Computed values

With r2SCAN+rVV10, we obtain for a film of barium oxide (100) [Fm3̄m] on Sr₃Sn₂O₇(100) [Cmcm] a work of separation of 1.48 J/m², a shortest distance across of 2.53 Å and an interface dipole of -0.314 eV.